DFT results

r2SCAN+D3(BJ) predicts that Hf2SnS4Se2 in P-3m1, trigonal has a direction-averaged hole mass mh (harmonic mean) of 0.559 m0.
DFT (PBEsol) gives CdAu2Al in P4/mmm, tetragonal a formation energy from the elements of -0.22 eV per atom.
DFT (PBEsol) gives Sc4AgZn in P4/mmm, tetragonal an atomic volume of 20.6 Å^3/atom.
DFT (PBEsol) gives Li2BaSe2 in I4/mmm (remark: without LO-TO splitting) a highest Γ-point phonon frequency of 390 cm-1.
r2SCAN+D3(BJ)-ATM predicts that Hg5Se4Te in R3m, rhombohedral has a formation energy from the elements of -0.22 eV per atom.
HSE06 hybrid DFT gives CoPdGe4 in R-3m, rhombohedral (biaxially strained by -3% in the (0001) plane) a D(E) averaged from about 0.2 eV below to about 0.2 eV above EF of 0.240 states/eV per atom and an avg. in-plane stress (+ = tension) of -6.785 GPa.
DFT (PBEsol) gives Cu2ZnSnSe3Te in Cm (+1.2% biaxial strain in the (001) plane) a D(E) averaged from about 0.2 eV below to about 0.2 eV above EF of 0.086 states/eV per atom, a strain energy of 1.412 meV atom⁻¹ and an avg. in-plane stress (+ = tension) of 0.770 GPa.
r2SCAN+D3(BJ)-ATM gives CuInSn in P4_2/mmc, tetragonal (remark: doubtful) a relative total energy (F-43m phase taken as zero) of 0.61 meV atom⁻¹.